Simulation summary

Tl4Ce3PuSe8 in R-3m | r²SCAN+rVV10 | electron density of states mass: 15 m_e | effective density of conduction states at 300 K: 1.4e+21 per cm³ | distance to the next conduction band of its spin: 0.07 eV | distance to the conduction bottom of the other spin: 1.13 eV | hole density of states mass: 21 m_e | effective density of valence states at 300 K: 2.5e+21 per cm³
Ag2Zn3 in R-3m | DFT (r2SCAN) | interband ε2 (0.5 eV): 98 | interband ε2 (0.75 eV): 62 | interband ε2 (1 eV): 32 | interband ε2 (1.25 eV): 29 | interband ε2 (1.5 eV): 16 | interband ε2 (2 eV): 12
FeF<sub>2</sub> in C2/m | r²SCAN+U shifted to the HSE06 gap | refractive index at long wavelengths: 1.53 | electronic permittivity: 2.34 | refractive index at 589 nm: 1.54 | birefringence at long wavelengths: 0.019 | birefringence at 589 nm: 0.020 | Abbe number: 57 [measured: FeF2 (P42/mnm): refractive index = 1.514 (at 589 nm, middle principal value)]
Pd5SiBi in P4/mmm | DFT (r2SCAN) | bulk modulus: 152 GPa
TiP<sub>4</sub> in C2/c | DFT (r2SCAN) | largest spin moment within a sphere: 0.57 μB
Mg<sub>6</sub>Ni in P-1 | DFT (r2SCAN) (remark: metallic, and in good metals electrons carry most of the heat) | bulk over shear modulus: 1.57 | longitudinal sound speed: 5.89 km/s | transverse sound speed: 3.46 km/s | mean sound speed: 3.83 km/s | Debye temperature: 423 K | minimum lattice thermal conductivity: 0.98 W/(m K)
Mn(OH)Br in C2/m | r²SCAN+U+rVV10 | field gradient Vzz (Br): -4.40 ×10²¹ V/m² | field gradient's asymmetry (Br): 0.44 | quadrupole coupling size (Br): 32.8 MHz | highest NQR line (Br): 16.9 MHz
Rb3NaBe2F8 in P-3m1 | r²SCAN shifted to the HSE06 gap | onset of direct absorption at 1 per μm: 9.52 eV | calculated onset above band gap: 0.45 eV | onset of direct absorption at 10 per μm: 10.18 eV | direct absorption at 589 nm: 0.00 per μm | efficiency of an ideal solar cell 0.5 μm thick by direct absorption: 0.0 %
Ho2Ni3B6 in Cmmm | DFT (r2SCAN) | net moment without 4f moments: 0.54 μB per formula unit | magnetisation without 4f moments: 0.055 T | spin polarisation at Fermi level percent without 4f moments: 17
Y<sub>2</sub>Ti<sub>3</sub>Sn<sub>4</sub> in Pnma, 119Sn Mössbauer spectrum | DFT (r2SCAN) | mean isomer shift against CaSnO3 or SnO2: 1.78 mm/s
Pa2ZnSi3 in P-6m2 | DFT (r2SCAN) | absorption of a small sphere in water (400 to 700 nm): 12 μm²/μm³ | absorption of a small sphere in water (700 to 1350 nm): 6.5 μm²/μm³
HfVMo in Imma | DFT (r2SCAN) | field gradient Vzz (Hf): -0.86 ×10²¹ V/m² | field gradient's asymmetry (Hf): 0.03 | quadrupole coupling size (Hf): 70.4 MHz | highest NQR line (Hf): 15.1 MHz | field gradient Vzz (V): -1.00 ×10²¹ V/m² | field gradient's asymmetry (V): 0.19
Sr<sub>2</sub>Ni<sub>2</sub>Cu<sub>15</sub> in R-3m | DFT (r2SCAN) | colour CIELAB (L*): 83 | colour CIELAB (a*): 0.00 | colour CIELAB (b*): 4 | colour CIELAB (C*): 4
LaSc<sub>4</sub>Te<sub>6</sub> in Cmcm | r²SCAN+rVV10 | resistivity times mean free path along worst axis: 199 ×10⁻¹⁶ Ω m²
CaNiGe<sub>3</sub> in I4mm | DFT (r2SCAN) | nearest neighbours (Ni–Ge): 2.30 Å | nearest neighbours (Ca–Ge): 3.12 Å
CsNdP<sub>4</sub>O<sub>12</sub> in P2<sub>1</sub>/c | DFT (r2SCAN) | electron mass (at 6° from c): 0.62 m_e | electron mass (along b): 0.64 m_e | electron mass (at 6° from the normal to the bc plane): 0.68 m_e